Computed values

Vacancy-assisted Co migration in NiSi2 (space group Fm-3m) (Ni-site substitutional–vacancy pair, vacancy also on the Ni site) was studied in optB86b-vdW on r²SCAN geometries (remark: not checked against measurements; an upper bound; activation energies built on it missed their lab check), where its activation energy for migration in three dimensions equals 3.61 eV and its energy of the highest solute–vacancy exchange transition state above the lowest-energy solute–vacancy pair equals 3.54 eV.

Vacancy-assisted Ti migration in Al3Ru2 (space group I4/mmm) (Ru-site substitutional–vacancy pair, vacancy also on the Ru site) was studied in PBEsol on r²SCAN geometries (remark: not checked against measurements; a structure wasn't relaxed in its final electronic state; an upper bound; activation energies built on it missed their lab check), where its migration barrier within the (001) plane equals 3.12 eV, its upper limit on the migration energy for diffusion in all three dimensions equals 8.04 eV and its energy of the highest solute–vacancy exchange transition state above the lowest-energy solute–vacancy pair equals 1.82 eV.

Within optB86b-vdW on r²SCAN geometries, interstitial Cd (Cd_i) diffusion in TaC (space group Fm-3m) (remark: not checked against measurements) is found to have an activation energy for migration in three dimensions of 3.15 eV, a formation energy of the highest transition state for Cd migration, referenced to bulk Cd of 14.91 eV, an energy of the true interstitial relative to the lowest-energy configuration, in which it occupies a host site of 1.50 eV and a diffusion barrier between interstitial sites, excluding paths that rest on a host atom's site of 1.65 eV.

Within r2SCAN meta-GGA, Bi migration by the vacancy mechanism in TaN (space group P-62m) (on Ta's site, paired with a vacancy of Ta) (remark: not checked against measurements; activation energies built on it missed their lab check) is found to have a migration energy along [001] of 4.95 eV, an upper limit on the migration energy for diffusion in all three dimensions of 6.30 eV and an energy of the highest solute–vacancy exchange transition state above the lowest-energy solute–vacancy pair of 0.55 eV.

diffusion of the pair of substitutional Al and a vacancy on Ti sites along the Σ5 (001) twist grain boundary in rock-salt TiN was studied in r2SCAN meta-GGA (remark: not checked against measurements), where its migration energy along [310] equals 2.17 eV, its migration energy along [-130] equals 2.17 eV, its migration barrier along the easiest direction, referenced to bulk equals -1.64 eV and its migration barrier in the easiest direction minus the bulk's, plus the segregation energy equals -2.82 eV.

Within optB86b-vdW on r²SCAN geometries, interstitial Co (Co_i) diffusion in IrO2 (space group P42/mnm) (remark: not checked against measurements) is found to have a migration energy along [001] of 0.37 eV, an activation energy for migration in three dimensions of 2.36 eV and a formation energy of the highest transition state for Co migration, referenced to bulk Co of 2.96 eV.

Nb migration by the interstitial mechanism in V2AlC (space group P63/mmc) was studied in PBEsol on r²SCAN geometries (remark: not checked against measurements), where its migration barrier within the (001) plane equals 1.35 eV, its upper limit on the migration energy for diffusion in all three dimensions equals 4.76 eV and its formation energy of the highest transition state for Nb migration, referenced to bulk Nb equals 5.64 eV.

Within PBEsol on r²SCAN geometries, vacancy-assisted Ca migration in Pd2Si (space group P-62m) (Pd-site substitutional–vacancy pair, vacancy also on the Pd site) (remark: not checked against measurements; activation energies built on it missed their lab check) is found to have a migration barrier within the (001) plane of 1.22 eV, an upper limit on the migration energy for diffusion in all three dimensions of 2.16 eV and an energy of the highest solute–vacancy exchange transition state above the lowest-energy solute–vacancy pair of 0.50 eV.

Within r2SCAN meta-GGA, vacancy-assisted Cr migration in Ni2Si (space group Pnma) (substitutional on the Ni site, paired with a Ni vacancy, b < a < c setting) (remark: not checked against measurements; activation energies built on it missed their lab check) is found to have a migration energy along [010] of 1.63 eV, an upper estimate of the hopping barrier for two-dimensional migration within the (100) plane of 1.71 eV, an upper limit on the migration energy for diffusion in all three dimensions of 1.87 eV and an energy of the highest solute–vacancy exchange transition state above the lowest-energy solute–vacancy pair of 1.25 eV.